DFT-r2SCAN predicts that Ba2Cu5Pt5 (space group Pmmm, #47) has an absorptive part ε2 of the interband dielectric function averaged from 800 to 2500 nm of 18. r2SCAN+rVV10 gives Ca2LaSe4Sr (space group P2/m, #10) a C11 of 100 GPa, a C12 of 29.9 GPa, a C13 of 38.4 GPa, a C22 of 101 GPa, a C23 of 41.2 GPa and a C33 of 89.6 GPa. DFT-r2SCAN gives K2PaF7 (potassium heptafluoroprotactinate(V)) (space group C2/c, #15) a C44 of 3.8 GPa, a C55 of 24.0 GPa, a C66 of 17.6 GPa, a C15 of -6.0 GPa, a C25 of 2.6 GPa and a C35 of -16.5 GPa. DFT-r2SCAN gives FeSiTi4 (space group P4/mcc, #124) a calculated bandgap energy of 0.00 eV. DFT-r2SCAN predicts that RhSb2Sc (space group P-3m1, #164) has a Fermi-level density of states g(EF) in the presence of SOC of 0.40 per eV per atom. r2SCAN+rVV10 shifted to the HSE06 gap predicts that BiMgPSr2 (space group Cmc2_1, #36) has a refractive index na at 589 nm of 3.69, a refractive index along the b axis at 589 nm of 3.60 and a refractive index n in the crystallographic c direction at λ = 589 nm of 3.43. DFT-r2SCAN gives AlSr (space group Cmcm, #63) a reflectivity at 450 nm of 41 %, a reflectivity at 550 nm of 44 %, a reflectivity at 633 nm of 48 % and a reflectivity at 650 nm of 48 %. DFT-r2SCAN predicts that Y6CoZn5 (space group Immm) has a 4d-projected electron count per Y site in the occupied bands of 2.5, an occupied Y 4d band centre relative to EF of -1.73 eV, a 3d-projected electron count per Co site in the occupied bands of 7.8, an occupied Co 3d band centre relative to EF of -1.97 eV, a 3d-projected electron count per Zn site in the occupied bands of 9.9 and an occupied Zn 3d band centre relative to EF of -7.21 eV. r2SCAN+rVV10 predicts that Bi6CaSc5 (space group C2/m, #12) has a real permittivity ε′ at 633 nm of 7.7 and an imaginary part of the relative permittivity at 633 nm of 15. r2SCAN+rVV10 gives Cs2HgI (space group Cmcm, #63) an unscreened plasma energy of the conduction electrons of 2.27 eV, a minimum principal-axis bare plasma energy ħω_p,min of 0.30 eV, a lowest plasmon frequency of 1.88 eV, a width of the transparency window above the plasmon of 1.17 eV, a solar energy absorption of an opaque layer of 75 % and a daylight transmittance of a 10 nm film of 85 %. DFT-r2SCAN gives Pd3Sb4U3 (space group I-43d, #220) a V/N of 23.4 Å3/atom. DFT-r2SCAN gives CuTe2V (space group P2_1/m, #11) a size of the spin moment per vanadium atom with spin-orbit interaction included of 2.10 μB and a total spin moment (SOC included) of 2.03 μB per formula unit. r2SCAN+U predicts that BaNiO4Y (space group I4mm, #107) has a hyperbolic spectral bandwidth Δ(ħω) of 0.15 eV and an absorptive part ε2 of the interband dielectric function averaged from 800 to 2500 nm of 4.9. DFT-r2SCAN gives Al3Cu2Hf2PdZr (space group Amm2, #38) an avg. Bader charge (Hf) of 1.50 e, an avg. Bader charge (Zr) of 1.49 e, an avg. Bader charge (Pd) of -3.20 e, an avg. Bader charge (Cu) of -2.30 e and an avg. Bader charge (Al) of 1.10 e. r2SCAN+rVV10 predicts that AgCd2InS4 (space group I-42m, #121) has a shear modulus of elasticity of 14.8 GPa, an elastic modulus of 41.1 GPa, a Poisson ratio of 0.39, a theoretical density of 4.85 g/cm3, a bulk modulus B of 62.6 GPa and a universal anisotropy index A^U of 1.4. DFT-r2SCAN gives CeCu2Ge2La (space group P-3m1, #164) a resistivity–mean free path product along the worst axis of 198 ×10⁻¹⁶ Ω m² and a spin polarisation of the current of 1 %. r2SCAN+U gives Ac2MnNiO6 (space group C2/m, #12) a 3d-projected electron count per Ni site in the occupied bands of 8.1, a nickel 3d band centre (filled states only, valence band top at zero) of -3.02 eV, a 3d-projected electron count per Mn site in the occupied bands of 4.8, a manganese 3d band centre (filled states only, valence band top at zero) of -4.05 eV, a 6d-projected electron count per Ac site in the occupied bands of 1.0 and an actinium 6d band centre (filled states only, valence band top at zero) of -3.05 eV. r2SCAN+rVV10 gives Cd2Hg2MgTe5 (space group I-4m2, #119) an effective mass of holes in the a–b plane of 0.52 m0 and a c-axis hole mass mh,c of 1.3 m0. DFT-r2SCAN predicts that C4U3Zr (space group P2/c, #13) has a magnetic moment of 0.00 Bohr magnetons per atom. DFT-r2SCAN gives InMg2Sr (space group Cmcm, #63) a heat of formation of -0.26 eV per atom. r2SCAN+U gives Ba2Cu2Eu3Mn2O12 (space group I4/mmm, #139) an incompressibility of 137 GPa. DFT-r2SCAN predicts that Cs3ScF6 (tricesium hexafluoroscandate) (space group P4/mnc, #128) has a V/N of 21.9 Å3/atom. r2SCAN+rVV10 predicts that Cs2SeBr4 (space group I4/mmm) has an effective mass of holes in the a–b plane of 9.0 m0. r2SCAN+rVV10 predicts that CsSbP2S7 (space group C2) has a minimum P–S interatomic distance of 2.02 Å, a minimum Sb–S interatomic distance of 2.73 Å and a minimum Cs–S interatomic distance of 3.57 Å.